According to PET-OMat-S (machine-learned potential), InBSbAs (space group P3m1) has a lowest optical phonon frequency at Γ (imaginary shown as negative) of 25.73 cm^-1.

According to PET-OMat-S+D3(BJ) (machine-learned potential), Ba2SnTiO6 (space group Fm-3m, no. 225) ((001) biaxial strain, ε = +2%) has a lowest optical phonon frequency at Γ (imaginary shown as negative) of 112.3 cm^-1.

At the PBEsol level, WC-type MoP (under an applied pressure of 5 GPa) shows a lowest optical phonon frequency at Γ (imaginary shown as negative) of 422.7 cm^-1.

At the PBEsol level, Al2Cu (space group P-3m1) (+4.5% biaxial strain in the (11-20) plane, other dimensions held) shows a lowest optical phonon frequency at Γ (imaginary shown as negative) of 125.9 cm^-1.

According to PBE+D3(BJ), Cd2ZnCl6 (space group P-3m1, no. 164) has a lowest optical phonon frequency at Γ (imaginary shown as negative) of 17.64 cm^-1.

At the LDA level, zinc-blende HgSe (+1.5% equibiaxial strain in (001), other strain components zero) shows a lowest optical phonon frequency at Γ (imaginary shown as negative) of 121.7 cm^-1.

According to PET-OMAD-S (machine-learned potential), willemite-II Si3N4 (+2% uniaxial deformation along [111], cell otherwise fixed) has a lowest optical phonon frequency at Γ (imaginary shown as negative) of 263.5 cm^-1.

Measurements on V2O5 (Pmmn) at ambient pressure find an electronic permittivity of 4 and a refractive index of 2.42. According to r²SCAN+D3(BJ)-ATM, alpha-V2O5 (under an applied pressure of 0.5 GPa) has a lowest optical phonon frequency at Γ (imaginary shown as negative) of 63.76 cm^-1, an average ε∞ of 5.210 and an orientationally averaged refractive index in the long-wavelength limit of 2.283.

According to PET-OMat-S (machine-learned potential), hexagonal close-packed Ag (+3% equibiaxial strain in (0001), other strain components zero) has a lowest optical phonon frequency at Γ (imaginary shown as negative) of 68.41 cm^-1.

According to PET-OMat-S (machine-learned potential), TiTaW2 (space group Cmm2) has a lowest optical phonon frequency at Γ (imaginary shown as negative) of 67.71 cm^-1.

At the SevenNet-l3i5+D3(BJ) (machine-learned potential) level, HfSn3S2Se6 (space group P3m1) shows a lowest optical phonon frequency at Γ (imaginary shown as negative) of 15.42 cm^-1.

According to Tersoff (force field), Ge5Si9 (space group R3m, no. 160) has a lowest optical phonon frequency at Γ (imaginary shown as negative) of 50.80 cm^-1.

According to GFN1-xTB (tight binding), ordered Sn0.25Si0.75 (space group Fmm2, no. 42) has a lowest optical phonon frequency at Γ (imaginary shown as negative) of 73.98 cm^-1.

According to MACE-MPA-0+D3(BJ) (machine-learned potential), PAsO4 (space group Pnma) (-2.4% biaxial strain in the (001) plane) has a lowest optical phonon frequency at Γ (imaginary shown as negative) of -50.18 cm^-1.

According to SevenNet-l3i5 (machine-learned potential), Na2TaNbO6 (space group C2, no. 5) has a lowest optical phonon frequency at Γ (imaginary shown as negative) of 54.00 cm^-1.

At the PBE+D3(BJ) level, 1T-HfSe2 (space group P-3m1) (-1.5% biaxial strain in the (0001) plane) shows a lowest optical phonon frequency at Γ (imaginary shown as negative) of 92.01 cm^-1.